DFT results

Crystal  Space group  System  Functional  Remark  Result
RhAl  Pm-3m  Bi on Al's site, rich limits set by the pure elements or spontaneous vacancies, ignoring other compounds  optB86b-vdW on r2SCAN geometries  not checked against measurements  solution energy (Rh-rich, Bi from bulk Bi) 2.85 eV; solution energy (Al-rich, Bi from bulk Bi) 4.58 eV
V2N  P-31m, No. 162  Bi_V  optB86b-vdW on r2SCAN geometries  not checked against measurements  solution energy (against bulk Bi and bulk V) 6.47 eV